According to MACE-MPA-0 (machine-learned potential), tetragonal LaNi2Si2N (No. 123) has a formation energy per atom of -0.47 eV atom⁻¹. According to AM05+U, cubic Sr3PbO4 (No. 221) has a directional harmonic mean hole mass ⟨1/m_h*⟩⁻¹ of 0.170 m₀. At the PET-OMAD-S (machine-learned potential) level, Hg7S2Te5 (R3m) (at 1 GPa) shows a cell volume per atom of 31.2 A^3/atom. According to N12, monoclinic Mn2RhSe4 (No. 12) (uud spin arrangement) (remark: doubtful: it relaxed to a cell whose proportions differ from the given one's by over 8%) has a largest atomic spin magnetic moment of 1.596 Bohr magnetons and an E − E(FM start) of 7.692 meV per Mn atom. According to PBEsol, cubic V6SnPb (No. 200) has a lowest q = 0 optical phonon frequency ν_opt (minus sign if imaginary) of 78.38 cm-1. According to WC, Pt3AgCu4 (P2/m) has a DOS within ~0.2 eV of E_F of 0.400 states/eV per atom. According to SevenNet-l3i5 (machine-learned potential), SrAgTeF (P4/nmm) has a Voigt–Reuss–Hill shear modulus of 17.30 GPa, an E_Hill of 45.93 GPa, a C11 of 77.79 GPa, a C12 of 29.09 GPa, a C13 of 33.55 GPa and a C33 of 55.30 GPa. According to HSE06+D3(BJ), triclinic PF4 (No. 1) has a theoretical energy band gap of 7.32 eV. At the PBEsol level, orthorhombic Bi2WO6 (bismuth tungstate) (No. 41) ((100)-plane biaxial strain: +2%) shows a directional harmonic mean hole mass ⟨1/m_h*⟩⁻¹ of 3.287 m₀, a ΔE vs. the undeformed cell of 4.184 meV atom⁻¹ and an average in-plane stress (tensile positive) of 2.341 GPa. At the PBEsol level, monoclinic CsBe2I5 (No. 5) (remark: without LO-TO splitting) shows a top zone-centre optical mode of 494 cm-1. According to r2SCAN, rhombohedral TaVSi2 (No. 166) has a density of 7.648 g/cm³, a mean nearest-neighbor separation of 2.472 Å, an a of 3.556 Å, a c of 17.13 Å and an average of the 6 shortest interatomic distances from the V site of 2.441 Å. At the evGW0@r2SCAN level, cubic Ti4Co3IrAs4 (No. 215) shows a strong-absorption onset (α = 10 μm⁻¹) of 2.713 eV, a reflectance R at λ = 589 nm of 41.42 %, a n at 589 nm of 4.611, an extinction coefficient k at 589 nm of 0.003, a n at 193 nm of 1.982 and an extinction coefficient k at 193 nm of 2.214. At the PBEsol level, cubic Rb2HgRuF6 (No. 225) shows a formation energy per atom of -1.96 eV atom⁻¹. At the LDA+U level, triclinic Ta2AgO6 (No. 2) (remark: doubtful: a missing or small moment may come from starting with too little spin, or none) shows a DOS within ~0.2 eV of E_F of 0.292 states/eV per atom. At the HSE06 level, monoclinic Cr3W6Ta2 (No. 12) shows a cell volume per atom of 15.1 A^3/atom. At the PET-MAD-S 1.6 (machine-learned potential) level, delta-dinickel silicide ((100)-plane biaxial strain: -1.5%) shows a ΔE vs. the undeformed cell of 5.308 meV atom⁻¹ and an average in-plane stress (tensile positive) of -5.388 GPa. According to PBEsol, Sr5Se4Te (I4/m) has a directional harmonic mean hole mass ⟨1/m_h*⟩⁻¹ of 0.404 m₀. According to HSE12, tetragonal Nb3Cu (No. 129) has a DOS within ~0.2 eV of E_F of 0.617 states/eV per atom. According to RPA@r2SCAN, hexagonal V4AuAlB2 (No. 187) has a formation energy per atom of -0.27 eV atom⁻¹. At the PBEsol level, hexagonal GdF3 (gadolinium fluoride) (No. 176) (remark: doubtful) shows a largest atomic spin magnetic moment of 6.827 Bohr magnetons. At the LAK level, tetragonal Mn3FePt4 (No. 123) (remark: not the ground state) shows a DOS within ~0.2 eV of E_F of 0.351 states/eV per atom, a spin polarization near the Fermi level of -38.71 % and a largest atomic spin magnetic moment of 4.092 Bohr magnetons. At the PBEsol level, tetragonal Nb3Al2 (No. 127) (at 10 gigapascals) shows a DOS within ~0.2 eV of E_F of 0.381 states/eV per atom. At the LDA level, PtAu4Ag4 (I4/mmm) shows a theoretical energy band gap of 0.00 eV. At the r2SCAN-L level, tetragonal W2RuNi (No. 123) shows a cell volume per atom of 14.1 A^3/atom. At the BLYP level, rhombohedral Ba4BiO6 (No. 167) shows a DOS within ~0.4 eV of E_F of 0.236 states/eV per atom. According to rev-vdW-DF2, monoclinic TiMnTe4 (No. 12) (at 4 gigapascals) has a DOS within ~0.2 eV of E_F of 0.618 states/eV per atom, a spin polarization near the Fermi level of -15.43 % and a largest atomic spin magnetic moment of 2.615 Bohr magnetons. According to PBEsol, monoclinic ordered Mg0.5Cd0.25Zn0.25Te (No. 6) has a formation energy per atom of -0.59 eV atom⁻¹. According to HSE06, rhombohedral Au3VSSe3 (No. 160) has a theoretical min. direct gap of 1.580 eV, a Voigt–Reuss–Hill shear modulus of 15.92 GPa, an E_Hill of 41.25 GPa, a C11 of 52.70 GPa, a C12 of 21.57 GPa and a C13 of 24.92 GPa. At the HSE06@PBE level, tetragonal BaPbSn2O6 (No. 123) shows a theoretical min. direct gap of 3.565 eV. According to LDA, orthorhombic Ba3Si2Ge2 (No. 71) has a formation energy per atom of -0.63 eV atom⁻¹. According to HSE06, orthorhombic Y2S2Se (No. 44) has an energy relative to the Immm ordering of 33.21 meV atom⁻¹. At the rSCAN level, hexagonal Co3Ni (No. 187) shows a DOS within ~0.2 eV of E_F of 0.764 states/eV per atom, a ⟨v_F⟩ of 3.716 10⁵ m/s, a spin polarization near the Fermi level of -66.90 % and a largest atomic spin magnetic moment of 1.807 Bohr magnetons.